First-principles data

## gas-phase reaction MoO2Br2 + Si(NH2)(OSiH3)3 → MoO(NHSi(OSiH3)3)(OH)Br2, second reactant: a molecular model of an amino group on oxide; surface modeled: silicon oxynitride
ωB97X-D3(BJ) results
remark: the new group bends back onto the metal, which a surface may not allow
distance in the product between the formerly bonded H and N atoms: 4.08 Å
Mayer bond order of the broken H-N bond in the product: 0.00
product Mo-N bond length (bond formed by the reaction): 1.90 Å
Mo–N Mayer bond order in the product (new bond): 1.20
product H-O bond length (bond formed by the reaction): 0.97 Å
H–O Mayer bond order in the product (new bond): 0.93

## reactant complex of the gas-phase reaction Si(CH3)2(N(CH3)2)2 + B(OH)(OSiH3)2 → Si(CH3)2(N(CH3)2)(OB(OSiH3)2) + HN(CH3)2, singlet; second reactant: a molecular model of boron's hydroxyl; surface modeled: silica
ωB97X-D3(BJ) results
H-N internuclear distance for the bond formed in going from reactants to products: 1.76 Å
Mayer bond order (MBO) of the H–N bond created during the reaction: 0.12

## first-order saddle point on the gas-phase addition pathway from MoO2I2 + NH3 to Mo(NH2O)(OH)I2, triplet path, step 2 of 2
ωB97X-D3(BJ) results
interatomic distance R(H-N) for the bond cleaved during the reaction: 1.17 Å
MBO of the H–N bond that breaks in the reaction: 0.67
H-O internuclear distance for the bond formed in going from reactants to products: 1.36 Å
Mayer bond order (MBO) of the H–O bond created during the reaction: 0.33
N-O internuclear distance for the bond formed in going from reactants to products: 1.40 Å
Mayer bond order (MBO) of the N–O bond created during the reaction: 1.02

## transition state for NH3 + Si(OCH3)(OSiH3)3 → CH3OH + Si(NH2)(OSiH3)3 in the gas phase, singlet path; second reactant: a molecular model of a methoxy group; surface modeled: silica
ωB97X-D3(BJ) results
d(H–N) of the breaking bond: 1.02 Å
Mayer bond order of the scissile hydrogen–nitrogen bond: 0.91
d(Si–O) of the breaking bond: 2.25 Å
Mayer bond order of the scissile silicon–oxygen bond: 0.21
incipient H–O bond distance: 2.00 Å
Mayer bond index for the forming H-O bond: 0.05

## gas-phase reaction WCl5 + cyclo[NHSiH2NHSiH2] → W(cyclo[NSiH2NHSiH2])Cl4 + HCl, second reactant: a molecular model of a silazane ring of two Si; surface modeled: silicon nitride
ωB97X-D3(BJ) results
remark: a structure keeps a stray imaginary mode
length of the reacting H–N bond in the second reactant: 1.00 Å
Mayer's bond order for the reacting hydrogen-nitrogen bond in the second-listed reactant: 0.96

## reactant complex of the gas-phase reaction Ru(dmbd)(CO)2 + cyclo[NHSiH2NHSiH2] → RuH(cyclo[NSiH2NHSiH2])(dmbd)(CO)2, singlet; second reactant: a molecular model of a silazane ring of two Si; surface modeled: silicon nitride; dmbd: 2,3-dimethylbutadiene
ωB97X-D3(BJ) results
interatomic distance R(H-N) for the bond cleaved during the reaction: 1.01 Å
MBO of the H–N bond that breaks in the reaction: 0.94
Ru-H internuclear distance for the bond formed in going from reactants to products: 4.08 Å
Mayer bond order (MBO) of the Ru–H bond created during the reaction: 0.00
Ru-N internuclear distance for the bond formed in going from reactants to products: 3.56 Å
Mayer bond order (MBO) of the Ru–N bond created during the reaction: 0.00

## entrance-channel complex of the gas-phase MoOCl4 + N2H4 → Mo(NH2NH)(OH)Cl4 addition, singlet
ωB97X-D3(BJ) results
interatomic distance R(H-N) for the bond cleaved during the reaction: 1.02 Å
MBO of the H–N bond that breaks in the reaction: 0.95
Mo-N internuclear distance for the bond formed in going from reactants to products: 2.42 Å
Mayer bond order (MBO) of the Mo–N bond created during the reaction: 0.42
H-O internuclear distance for the bond formed in going from reactants to products: 4.48 Å
Mayer bond order (MBO) of the H–O bond created during the reaction: 0.00

## gas-phase reaction C6H5NH2 + Si(O)(OSiH3)2 → Si(OH)(OSiH3)2(NHC6H5), second reactant: a molecular model of a silanone, which is an Si=O; surface modeled: silica
ωB97X-D3(BJ) results
bond length r(H–N) (reactant 1, reacting bond): 1.01 Å
H–N Mayer bond order in the first reactant (reacting bond): 0.98

## entrance-channel complex of the gas-phase WOF4 + NH3 → W(NH2)(OH)F4 addition, singlet
ωB97X-D3(BJ) results
interatomic distance R(H-N) for the bond cleaved during the reaction: 1.02 Å
MBO of the H–N bond that breaks in the reaction: 0.96
W-N internuclear distance for the bond formed in going from reactants to products: 2.25 Å
Mayer bond order (MBO) of the W–N bond created during the reaction: 0.52
H-O internuclear distance for the bond formed in going from reactants to products: 2.85 Å
Mayer bond order (MBO) of the H–O bond created during the reaction: 0.00

## gas-phase reaction Ru(chd)(CO)2 + Si(NH2)4 → RuH(NHSi(NH2)3)(chd)(CO)2, second reactant: a molecular model of an amino group; surface modeled: silicon nitride; chd: 1,3-cyclohexadiene
ωB97X-D3(BJ) results
remark: a species has a lower, rearranged form; the path may end in a higher isomer of the product
distance in the product between the formerly bonded H and N atoms: 3.66 Å
Mayer bond order of the broken H-N bond in the product: 0.02
product Ru-H bond length (bond formed by the reaction): 1.61 Å
Ru–H Mayer bond order in the product (new bond): 0.77
product Ru-N bond length (bond formed by the reaction): 2.14 Å
Ru–N Mayer bond order in the product (new bond): 0.64

## reactant complex of the gas-phase protolysis Cu(iPr-amd) + CH3OH → Cu(CH3O) + HiPr-amd, singlet; HiPr-amd: N,N'-diisopropylacetamidine, iPr-amd: N,N'-diisopropylacetamidinate
ωB97X-D3(BJ) results
H-N internuclear distance for the bond formed in going from reactants to products: 1.54 Å
Mayer bond order (MBO) of the H–N bond created during the reaction: 0.24

## entrance-channel complex of the gas-phase WOCl4 + NH3 → W(NH2)(OH)Cl4 addition, singlet
ωB97X-D3(BJ) results
interatomic distance R(H-N) for the bond cleaved during the reaction: 1.02 Å
MBO of the H–N bond that breaks in the reaction: 0.95
W-N internuclear distance for the bond formed in going from reactants to products: 2.27 Å
Mayer bond order (MBO) of the W–N bond created during the reaction: 0.50
H-O internuclear distance for the bond formed in going from reactants to products: 2.63 Å
Mayer bond order (MBO) of the H–O bond created during the reaction: 0.00

## gas-phase reaction Ru(tmm)(CO)2 + Si(NH2)(OSiH3)3 → RuH(NHSi(OSiH3)3)(tmm)(CO)2, second reactant: a molecular model of an amino group on oxide; surface modeled: silicon oxynitride; tmm: trimethylenemethane
ωB97X-D3(BJ) results
remark: a species has a lower, rearranged form; a species is a high-lying triplet, not what would really form
distance in the product between the formerly bonded H and N atoms: 2.82 Å
Mayer bond order of the broken H-N bond in the product: 0.00
product Ru-H bond length (bond formed by the reaction): 1.59 Å
Ru–H Mayer bond order in the product (new bond): 0.84
product Ru-N bond length (bond formed by the reaction): 2.00 Å
Ru–N Mayer bond order in the product (new bond): 0.78

## transition state of the gas-phase protolysis Cu(Me-amd) + N2H4 → Cu(NH2NH) + HMe-amd, singlet path; HMe-amd: N,N'-dimethylacetamidine, Me-amd: N,N'-dimethylacetamidinate
ωB97X-D3(BJ) results
incipient H–N bond distance: 1.27 Å
Mayer bond index for the forming H-N bond: 0.48

## gas-phase reaction NH3 + Si(O)(OSiH3)2 → Si(OH)(NH2)(OSiH3)2, second reactant: a molecular model of a silanone, which is an Si=O; surface modeled: silica
ωB97X-D3(BJ) results
distance in the product between the formerly bonded H and N atoms: 2.94 Å
Mayer bond order of the broken H-N bond in the product: 0.00
product H-O bond length (bond formed by the reaction): 0.96 Å
H–O Mayer bond order in the product (new bond): 0.93
product Si-N bond length (bond formed by the reaction): 1.70 Å
Si–N Mayer bond order in the product (new bond): 1.29

## SiH3N(CH3)2 + CH3OH → SiH3OCH3 + HN(CH3)2 TS (protolysis, gas phase), singlet path
ωB97X-D3(BJ) results
incipient H–N bond distance: 1.25 Å
Mayer bond index for the forming H-N bond: 0.49

## transition state of the gas-phase reaction HN(CH3)2 + SiH(OSiH3)3 → H2 + Si(OSiH3)3(N(CH3)2), singlet path; second reactant: a molecular model of a hydride; surface modeled: silica
ωB97X-D3(BJ) results
d(H–N) of the breaking bond: 1.13 Å
Mayer bond order of the scissile hydrogen–nitrogen bond: 0.59
d(Si–H) of the breaking bond: 2.27 Å
Mayer bond order of the scissile silicon–hydrogen bond: 0.22
length of the forming H–H bond: 1.28 Å
Mayer bond order of the nascent H–H bond: 0.42

## gas-phase reaction NH3 + SiCl(OSiH3)3 → HCl + Si(NH2)(OSiH3)3, second reactant: a molecular model of a chloride; surface modeled: silica
ωB97X-D3(BJ) results
bond length r(H–N) (reactant 1, reacting bond): 1.01 Å
H–N Mayer bond order in the first reactant (reacting bond): 1.00
length of the reacting Si–Cl bond in the second reactant: 2.06 Å
Mayer's bond order for the reacting silicon-chlorine bond in the second-listed reactant: 1.12
net atomic charge of the reacting Si in reactant 2 by Hirshfeld partitioning: 0.57 e

## gas-phase reaction C6H5NH2 + cyclo[OSiH2OSiH2OSiH2] → C6H5NHSiH2OSiH2OSiH2OH, second reactant: a molecular model of a siloxane ring of three Si; surface modeled: silica
ωB97X-D3(BJ) results
distance in the product between the formerly bonded H and N atoms: 4.04 Å
Mayer bond order of the broken H-N bond in the product: 0.00
product H-O bond length (bond formed by the reaction): 0.97 Å
H–O Mayer bond order in the product (new bond): 0.91
product Si-N bond length (bond formed by the reaction): 1.73 Å
Si–N Mayer bond order in the product (new bond): 1.10

## gas-phase reaction Hf(N(CH3)2)3Cp + cyclo[NHSiH2NHSiH2] → Hf(cyclo[NSiH2NHSiH2])(N(CH3)2)3 + CpH, second reactant: a molecular model of a silazane ring of two Si; surface modeled: silicon nitride
ωB97X-D3(BJ) results
remark: a structure keeps a stray imaginary mode
length of the reacting H–N bond in the second reactant: 1.00 Å
Mayer's bond order for the reacting hydrogen-nitrogen bond in the second-listed reactant: 0.96

## transition state of the gas-phase reaction Zr(N(CH3)2)4 + SiH3NHSiH3 → Zr(N(SiH3)2)(N(CH3)2)3 + HN(CH3)2, singlet path; second reactant: a molecular model of an imide bridge; surface modeled: silicon nitride
ωB97X-D3(BJ) results
incipient H–N bond distance: 1.42 Å
Mayer bond index for the forming H-N bond: 0.32

## the reactant complex of the gas-phase reaction Ru(C2H5)Cp(CO) + Si(NH2)4 → RuH(NHSi(NH2)3)(C2H5)Cp(CO), singlet; second reactant: a molecular model of an amino group; surface modeled: silicon nitride
ωB97X-D3(BJ) results
interatomic distance R(H-N) for the bond cleaved during the reaction: 1.01 Å
MBO of the H–N bond that breaks in the reaction: 0.92
Ru-H internuclear distance for the bond formed in going from reactants to products: 2.62 Å
Mayer bond order (MBO) of the Ru–H bond created during the reaction: 0.04
Ru-N internuclear distance for the bond formed in going from reactants to products: 2.17 Å
Mayer bond order (MBO) of the Ru–N bond created during the reaction: 0.44

## reactant complex of the gas-phase reaction Si(CH3)2(N(CH3)2)2 + Si(OH)2(OSiH3)2 → Si(CH3)2(N(CH3)2)(OSi(OH)(OSiH3)2) + HN(CH3)2, singlet; second reactant: a molecular model of a geminal silanol; surface modeled: silica
ωB97X-D3(BJ) results
H-N internuclear distance for the bond formed in going from reactants to products: 1.83 Å
Mayer bond order (MBO) of the H–N bond created during the reaction: 0.09

## transition state of the gas-phase reaction Si(CH3)3(NHSi(CH3)3) + HOSiH2OSiH2OH → Si(CH3)3(OSiH2OSiH2OH) + Si(CH3)3(NH2), singlet path; second reactant: a molecular model of a pair of neighbouring silanols; surface modeled: silica
ωB97X-D3(BJ) results
incipient H–N bond distance: 1.04 Å
Mayer bond index for the forming H-N bond: 0.84